Simulation summary

crystal & symmetry & system & functional & remark & result \\
\hline
aqueous conversion of [FeCl4]⁻ (tetrahedral, sextet) to [FeCl4(H2O)]⁻ (trigonal bipyramidal, sextet) & - & balanced by liquid water & r2SCAN-D4/SMD//B3LYP-D4 with no outer waters & not checked against measurements & standard Gibbs free energy change at 25 °C 27.8 kJ/mol \\
aluminium & Fm$\bar{3}$m, cubic & Cu-Cu pair (Cu on Al's site), 108-site supercell & PBEsol on rescaled r2SCAN geometries & not checked against measurements; takes r2SCAN's k-mesh correction, which is too large for this functional; may not be converged with the k-mesh; only an order of magnitude, with no vibrational entropy & log10 of the equilibrium association constant K = [XY]/([X][Y]) in dilute solution at 100 °C (pair and free-solute concentrations per host atom) 1.9; log10 of the equilibrium association constant K = [XY]/([X][Y]) in dilute solution at 400 °C (pair and free-solute concentrations per host atom) 1.6 \\
clean Si(001)-2×1 with one As atom just underneath the site & - & reaction Si2H6(g) → Si2H5* + H* (dissociative adsorption) at the two atoms of one dimer (bare Si and bare Si), 2.36 nm² cell & HSE06-D3(BJ)//r2SCAN+rVV10 & r2SCAN+rVV10 missed its lab check on barriers; a lower path may exist; its electronic state is in doubt & activation energy from the adsorbed state 0.53 eV; saddle-point energy relative to the separated reactants -0.23 eV; reverse barrier 2.26 eV; effective energy barrier (largest climb from any state to any later state on the path) 0.53 eV \\
a-Al$_{2}$O$_{3}$ with a surface OH coverage of 7.2 per nm² & - & inhibitor layer of hexamethyldisilazane (bound by SiMe3(NHSiMe3) + H* → SiC3H9* + SiC3H11N), 1.11 nm² cell & r2SCAN+rVV10 & this method missed its lab check on layers' densities and losses; one patch of a glass that a learned potential made; the slab has a lower form; this layer may not form & stepwise reaction energy per added molecule for a coverage increase from 0 to 0.9 molecules/nm² -0.91 eV; stepwise reaction energy per added molecule for a coverage increase from 0.9 to 1.8 molecules/nm² -0.96 eV; stepwise reaction energy per added molecule for a coverage increase from 1.8 to 2.7 molecules/nm² -0.78 eV; stepwise reaction energy per added molecule for a coverage increase from 2.7 to 3.6 molecules/nm² -0.14 eV \\
surface reaction MoCl$_{5}$_ad → MoCl$_{4}$_ad + Cl_ad on Si-terminated MoSi$_{2}$(112) (tetragonal phase) in the presence of 7.3 coadsorbed H per nm² & - & 1.24 nm² cell & rev-vdW-DF2 & this method missed its lab check on clean surfaces' barriers; the surface itself rearranges; the layer rearranges into a higher form than its reference, and a lower one may exist & transition-state level on the energy profile, with the gas-phase reactant as zero -1.92 eV \\
loss of one H atom from adsorbed CHNH$_{2}$ to the Mo(111) surface, leaving CNH$_{2}$* and H* & - & - & harmonic transition-state theory on rev-vdW-DF2 & this method missed its lab check on barriers & log₁₀ of the forward rate constant k$_{f}$ (s⁻¹) at 200 °C 11.9; log₁₀ of the forward rate constant k$_{f}$ (s⁻¹) at 300 °C 12.1; log₁₀ of the forward rate constant k$_{f}$ (s⁻¹) at 400 °C 12.2; base-10 logarithm of the per-site reverse rate constant in s⁻¹ at 300 °C and unit coverages 5.5 \\
Si2H6 adsorbed on Si-terminated C54-TiSi2(111) precovered with 8.8 Si per nm² & - & 1.36 nm² cell & optB88-vdW//rev-vdW-DF2 & the same calculation in rev-vdW-DF2 missed its lab check on clean surfaces; an adsorbed state may be short-lived; it binds differently on the clean surface & E$_{ads}$ − E$_{ads}$(clean surface), positive if weaker 0.07 eV \\
gaseous C3F6 & - & name: hexafluoropropene & binary-encounter-Bethe (BEB) theory on Hartree-Fock orbitals with an ωB97M-V threshold & not checked against measurements & electron-impact TICS at 100 eV 9.44 Å²; electron-impact TICS at 200 eV 8.94 Å²; electron-impact TICS at 500 eV 6.05 Å²; electron-impact TICS at 1000 eV 3.89 Å² \\
BHN(C(CH3)(NCH(CH3)2))(CH(CH3)2) adsorbed on Co(0001) & - & - & r2SCAN+rVV10//rev-vdW-DF2 & the same calculation in rev-vdW-DF2 missed its lab check; its magnetic state may differ from rev-vdW-DF2's & E$_{f}$ (vs. BH$_{3}$(g), NH$_{3}$(g), CH$_{4}$(g), H$_{2}$(g)) 4.21 eV \\
a-InZnO (In:Zn = 1:3) & - & Zn atom (bonded to 5 O; 3.27 Å from the defect) at an O vacancy (charge 0; the missing O was bonded to 2 In and 2 Zn; nearest metals In at 1.7 Å, Zn at 2.3 Å, In at 2.5 Å, Zn at 2.6 Å and Zn at 3.1 Å) & r2SCAN meta-GGA & not checked against measurements; a learned potential made the glass; it may ionize in a larger cell; includes a lasting rearrangement of the glass; with the core hole its sign may differ & initial-state contribution to the Zn 1s binding energy shift from the average over Zn atoms in the defect-free film -0.59 eV; change in the atom's initial-state Zn 1s binding energy on introducing the defect -0.37 eV \\
otherwise H-passivated 4H-SiC(0001) & - & reaction H(g) + CH3* → CH4(g) (abstraction by a radical) at a surface Si atom, a neighbouring Si bears H, 0.98 nm² cell & transition-state theory on HSE06-D3(BJ)//r2SCAN+rVV10 with a CCSD(T) cluster correction & r2SCAN+rVV10 missed its lab check on barriers & log rate (base 10, s⁻¹ per free site) with the gas at 1 Torr as the initial state, at 1100 °C 1.5; log rate (base 10, s⁻¹ per free site) with the gas at 1 Torr as the initial state, at 1350 °C 2.2; log rate (base 10, s⁻¹ per free site) with the gas at 1 Torr as the initial state, at 1600 °C 2.7 \\
cubic aluminium arsenide & - & migration of the lithium interstitial, path: the lowest for long-range travel, charge +1 & DFT (PBEsol) & not checked against measurements & diffusion barrier 0.63 eV; activation volume for migration (positive when the barrier increases with pressure) 2.2 Å3; slope of migration energy vs. tensile biaxial strain in the (001) plane -10 meV/%; (∂E$_{m}$/∂ε)_min over orientations, uniaxial stress along [110], tension positive -13 meV/%; maximum strain derivative of the migration barrier over orientations, uniaxial stress along [110] (tensile strain positive) 4 meV/% \\
a-In–Ga–Zn–O with cation ratio In:Ga:Zn = 1:3:6 & - & Zn atom (bonded to 4 O at 1.88 to 2.03 Å), defect-free, quenched sample 3 & r2SCAN with semicore states & such values missed their lab check; a learned potential made the glass & C_Q(⁶⁷Zn) 24.9 MHz \\
aqueous cleavage of the Si-O bond of Si(OPO(OH)2)(OSiH3)2-OSiH3 (a cluster model of SiO2) by acid hydrolysis with H3O⁺ & - & 3 further explicit waters, etchant at 1 mol/L, associative path & ωB97M-V/SMD//B3LYP-D4 & this method missed its lab check; probably too high, as the hydronium must stay beside the bond & ΔG‡ at 25 °C (maximum rise in G from the reactants or any prior minimum) 67.7 kJ/mol; log10(k$_{Eyring}$/s⁻¹) per bond at 25 °C with 1 mol/L etchant 0.9; base-10 logarithm of the second-order rate constant per bond in L/(mol·s) from the Eyring equation at 25 °C and infinite dilution 0.9 \\
amorphous InGaZnO4 of low density (5.24 g/cm³) & - & Zn atom (bonded to 4 O; 3.39 Å from the defect) at an O vacancy holding one H (charge +1; as H on metal; the missing O was bonded to 1 Ga and 2 Zn; nearest metals Ga at 1.6 Å, Zn at 2.0 Å, Zn at 2.1 Å, Zn at 3.4 Å and Ga at 3.6 Å) & r2SCAN meta-GGA & not checked against measurements; a learned potential made the glass; without the cell's charged background, about 0.2 eV higher per unit of positive charge; with the core hole its sign may differ & initial-state contribution to the Zn 1s binding energy shift from the average over Zn atoms in the defect-free film -0.10 eV; change in the atom's initial-state Zn 1s binding energy on introducing the defect 0.20 eV \\
Si$_{3}$N$_{4}$/Al$_{0.25}$Ga$_{0.75}$N stack with interfaces on the polar Al$_{0.25}$Ga$_{0.75}$N faces & - & N atom (bonded to 3 Si at 1.70 to 2.04 Å; 2.0 Å from the defect's centre; 1.8 Å into the amorphous Si3N4 from the interface at the N face (000-1) of Al0.25Ga0.75N) at a Si dangling bond (backed by three N) (charge -1; 1.0 Å into the amorphous Si3N4 from the interface at the N face (000-1) of Al0.25Ga0.75N) in a stack & r2SCAN ΔSCF on HSE06 geometries & atoms' shifts narrowly missed their lab check; one small model of the interface; includes this model's interface dipole & N 1s binding energy shift referenced to the average in the interior of defect-free Al$_{0.25}$Ga$_{0.75}$N -0.74 eV \\
the gas-phase ligand exchange TiCl4 + Al(CH3)3 → Ti(CH3)Cl3 + Al(CH3)2Cl & - & - & transition-state theory with Eckart tunneling on ωB97M-V//ωB97X-D3(BJ) & not checked against measurements; overstated, as the saddle lies below the reactants & log10 P$_{rxn}$ (per collision, T = 100 °C, high-pressure limit) -2.7; log10 P$_{rxn}$ (per collision, T = 200 °C, high-pressure limit) -3.2; log10 P$_{rxn}$ (per collision, T = 300 °C, high-pressure limit) -3.5; log10 P$_{rxn}$ (per collision, T = 400 °C, high-pressure limit) -3.7 \\
methyl-functionalized amorphous SiO$_{2}$ (model of SiOCH) with 2.8 Si-CH$_{3}$/nm² and 1.4 OH/nm² & - & reaction OH* + PhCOOH → C7H5O2* + H2O (PhCOOH = benzoic acid), 1.45 nm² cell & optB88-vdW//r2SCAN+rVV10 & r2SCAN+rVV10 missed its lab check on barriers; one patch of a glass that a learned potential made; the slab may have a lower form & activation barrier from the adsorbed state 1.08 eV; E$_{TS}$ − E(separated reactants) 0.03 eV \\
Mn adatom on a free-standing 1H-TaS$_{2}$ monolayer containing a single top-layer S vacancy & - & - & RPBE on rev-vdW-DF2 geometries & the same calculation in r2SCAN+rVV10 missed its lab check & E$_{b}$ at the lowest-energy site, relative to the free atom (positive = bound) 2.58 eV; transition-state energy for penetration relative to the free atom -0.02 eV; energy relative to an adatom on the pristine sheet at its deepest site 0.42 eV; energy change from an adatom on the pristine sheet to the transition state for crossing the sheet 2.97 eV \\
Zr$_{4}$Al$_{3}$ & P6/mmm, hexagonal & jump of one host Zr atom into a neighboring Zr vacancy, 3.4 Å jump with fractional vector 0.33, 0.67, 0.24, from the 2e Zr site to the 2d Zr site & LAK + a wind-force scattering model & the same calculation in r2SCAN missed its lab check; the calculated sign isn't robust; its sign is often wrong in transition metals & wind effective valence times resistivity, K, with the current parallel to the atomic jump (negative sign for a wind force along the electron flow) 13 μΩ cm \\
(OH + H)/Si$_{0.5}$Ge$_{0.5}$(100) (Si–OH and Ge–H on each dimer, alternate sides of the row) & - & Mo atom (in Cl2HMoO2; bonded to 2 O, H and 2 Cl, and to Ge of the surface) of reacted MoO2Cl2 (split into Cl2MoO (on Ge and H) and O (on Ge and Si)), coverage 0.82 per nm² & PBEsol ΔSCF on r2SCAN+rVV10 geometries & its lab check passed, but had no case like this; one random arrangement of the alloy; its calibration, in a metal, may not carry over; other products may be lower; less sure, as electrons probably drifted into a level that the hole pulls down; less sure for a transition metal in a compound & Mo 3d5/2 XPS peak position on a binding-energy scale zeroed at the adsorbate-free surface's vacuum level and calibrated with one measured line 234.20 eV \\
V_O near an interface of HfO$_{2}$/SiO$_{2}$/Si(110) & - & 4.8 Å into the amorphous HfO2 from interface 2, the first interface of SiO2 with HfO2, at a site bonded to 3 Hf & HSE06 hybrid DFT & one site in one model & total spin magnetisation in charge state +2 0.00 μ_B; d(Hf–Hf), shortest across the vacancy in the +2 charge state 3.59 angstrom \\
gaseous VOCl2 & - & name: dichlorooxovanadium & ωB97M-V//ωB97X-D3(BJ) & - & V 3d contribution to the orbital from which the electron is removed in vertical ionisation 77 %; V 4s contribution to the orbital from which the electron is removed in vertical ionisation 9 %; Cl 3p contribution to the orbital from which the electron is removed in vertical ionisation 9 %; r$_{rms}$ of the orbital vacated on vertical ionisation 1.1 angstrom \\
a-In–Ga–Zn–O with cation ratio In:Ga:Zn = 4:1:1 & - & O atom (bonded to 1 In, 1 Ga and 2 Zn; 3.08 Å from the defect) at an O vacancy holding one H (charge -1; as H on metal; the missing O was bonded to 4 In; nearest metals Ga at 1.7 Å, In at 1.7 Å, In at 1.8 Å, In at 3.2 Å and Zn at 3.6 Å) & LAK on r2SCAN geometries & such values missed their lab check; a learned potential made the glass; it may ionize in a larger cell; metals trap two of the electrons, and in HSE06 such forms are almost never as stable as charge +1 & NQCC C_Q for ¹⁷O 2.65 MHz \\
reaction cyclo[CCCHCHCH]* → CCHCHCHC* on Al-terminated γ-TiAl(110) & - & - & harmonic transition-state theory on RPBE//rev-vdW-DF2 & - & log₁₀ of the forward rate constant k$_{f}$ (s⁻¹) at 200 °C 10.4; log₁₀ of the forward rate constant k$_{f}$ (s⁻¹) at 300 °C 10.8; log₁₀ of the forward rate constant k$_{f}$ (s⁻¹) at 400 °C 11.2; lg(k$_{rev}$/s⁻¹) at 300 °C 6.8 \\
Ge in place of one Cu atom in the top plane of the Cu(111) surface & - & - & rev-vdW-DF2 & - & Ge height above the topmost atoms of the clean surface 0.30 angstrom; Ge displacement from the ideal lattice site 0.30 angstrom; shortest d(Ge–Cu) 2.57 angstrom; q$_{Bader}$(Ge) -0.01 e; maximum host-atom displacement Δr$_{max}$ 0.02 angstrom \\
gas-phase abstraction Ni(acac)2 + Cl → Ni(CH3C(O)CHC(CH2)O)(acac) + HCl & - & acac: acetylacetonate & ωB97X-D3(BJ) & a ground state's spin is unsure & activation entropy at 298 K and 1 bar (from separated reactants, quartet path) -120.3 J/(mol K); zero-point contribution to the activation enthalpy (from separated reactants, quartet path) -18.0 kJ/mol \\
a-InGaO (In:Ga = 1:5) & - & O atom (bonded to 3 Ga; 3.73 Å from the defect) at an O vacancy holding one H (charge -1; as H on metal; the missing O was bonded to 3 Ga; nearest metals Ga at 1.6 Å, In at 1.8 Å, Ga at 2.1 Å, Ga at 3.1 Å and Ga at 3.4 Å) & LAK on r2SCAN geometries & such values missed their lab check; a learned potential made the glass; metals trap two of the electrons, and in HSE06 such forms are almost never as stable as charge +1 & NQCC C_Q for ¹⁷O 6.21 MHz \\
vacuum-separated HfO$_{2}$ (100) slab containing 6 cation layers and constructed from the monoclinic structure (space group P21/c) & - & with 1 × (3 O replaced by 2 N) on each face per 27 Å² cell & one-shot HSE06 on r2SCAN+rVV10 orbitals and geometries & not checked against measurements & E$_{surf}$ (mean of both faces, relative to the crystal and free NH3 and H2O at 0 K) 4.55 J/m^2; excess energy over the bulk monoclinic (P21/c) polymorph and free NH$_{3}$ and H$_{2}$O molecules at 0 K 1286.5 meV per cation; formation energy from the clean slab per 2 N substituted for 3 O (NH$_{3}$ consumed, H$_{2}$O released, negative if exothermic) 4.619 eV; Δ(E$_{vac}$ − E$_{VBM}$) relative to the bare film (bulk VBM, mean of the two faces) -1.90 eV \\
gaseous NOI⁻ & - & doublet, in loosely held pieces, anion of: iodooxonitrogen & ωB97X-D3(BJ) & - & nitrogen–oxygen distance 1.148 angstrom; nitrogen–iodine distance 3.367 angstrom; I-N-O bond angle 106 degrees \\
β-trisilicon tetranitride & P6$_{3}$/m, hexagonal & Pt$_{\mathrm{Si}}$ center, net spin 1 μB at charge +1 and 0 μB at charge 0 & DD-r2SCAN & - & configuration-coordinate difference ΔQ between the q = +1 and q = 0 equilibrium geometries 1.58 amu^½ Å; peak atomic displacement for the +1/0 charge-state pair 0.09 angstrom \\
B-doped wurtzite Al$_{0.67}$Sc$_{0.33}$N with B on 8.33% of cation sites & - & (0001) film at -3% biaxial strain, one quasi-random Al28Sc16B4N48 cell & DFT-LDA & not checked against measurements & √(C$_{33}$^D/ρ) 8.35 km s⁻¹ \\